Computed values

Calculations on orthorhombic TlFeBr3 (Pnma) with r2SCAN+U+rVV10 yield a volume of 28 Å³ per atom.
With r2SCAN+U, we obtain for Mn5F6 (P-31m) a largest atomic moment of 4.82 μB, a magnetisation of 0.23 T and a lead of parallel spins over the best other order of -87 meV per magnetic atom.
With DFT-r2SCAN, we obtain for Ca3Fe2O5Cl2 (I4/mmm) a magnetic moment of 0.0 μB per atom.
Calculations on cubic Hf3Rh4Sn4 (P-43m) with DFT-r2SCAN yield a density of 9.63 g/cm³, a cohesive energy of 5.42 eV/atom and a states at Fermi level of 0.763 per eV per atom.
Calculations on monoclinic RbNa2ScF6 (P2_1) with DFT-r2SCAN yield a formation energy of -3.5 eV per atom.
With r2SCAN+rVV10, we obtain for hexagonal Cs3TaSe5 (P6_3/m) a calculated band gap of 0.0 eV.
Calculations on hexagonal CsVI3 (P6_3/mmc) with r2SCAN+rVV10 fit to orders yield a Curie-Weiss temperature by the fit to orders of -367 K.
Calculations on YTi3Se (P4/nmm) with optB86b-vdW yield a volume of 19 Å³ per atom.